Calculated properties

lanthanum zinc platinum oxide La$_{2}$ZnPtO$_{6}$ (P2$_{1}$/c, no. 14)
functional: r2SCAN with HSE06 band edges
remark: only lower bounds
p type limit above valence band: 0.57 eV
n type limit below conduction band: 1.40 eV

Bi2PdZrO6 (C2)
functional: r2SCAN with HSE06 band edges
p type limit above valence band: 0.66 eV

hexagonal Y$_{2}$O$_{2}$S (P$\bar{3}$m1, no. 164)
functional: r2SCAN with HSE06 band edges
remark: only lower bounds
p type limit above valence band: 0.25 eV
n type limit below conduction band: -0.67 eV

yttrium gold antimonide Y$_{3}$Au$_{3}$Sb$_{4}$ (I$\bar{4}$3d, no. 220)
functional: r2SCAN with HSE06 band edges
p type limit above valence band: -0.24 eV
n type limit below conduction band: -0.19 eV

yttrium scandium oxide Y$_{3}$ScO$_{6}$ (R$\bar{3}$, no. 148)
functional: r2SCAN with HSE06 band edges
p type limit above valence band: 0.77 eV

ilmenite-type TiSnO3 (R-3)
functional: r2SCAN+rVV10 with HSE06 band edges
p type limit above valence band: 0.07 eV
n type limit below conduction band: 0.43 eV

ordered Cd$_{0.875}$Zn$_{0.125}$Te (F$\bar{4}$3m, no. 216)
functional: r2SCAN+rVV10 with HSE06 band edges
p type limit above valence band: -0.24 eV
n type limit below conduction band: -0.16 eV

Ga4As3P (P-43m)
functional: r2SCAN with HSE06 band edges
p type limit above valence band: -0.80 eV
n type limit below conduction band: -0.16 eV

Pr$_{2}$O$_{2}$Te (I4/mmm, no. 139)
functional: r2SCAN with HSE06 band edges
p type limit above valence band: -0.24 eV

ordered Cd$_{0.2}$Zn$_{0.8}$Se (I$\bar{4}$m2, no. 119)
functional: r2SCAN with HSE06 band edges
p type limit above valence band: -0.40 eV
n type limit below conduction band: -0.23 eV

ZnCd$_{2}$Te$_{2}$Se (Cmc2$_{1}$, no. 36)
functional: r2SCAN+rVV10 with HSE06 band edges
p type limit above valence band: -0.34 eV
n type limit below conduction band: -0.21 eV

ordered AgGaSe$_{0.5}$S$_{1.5}$ (C2, no. 5)
functional: r2SCAN with HSE06 band edges
p type limit above valence band: -0.02 eV
n type limit below conduction band: 0.52 eV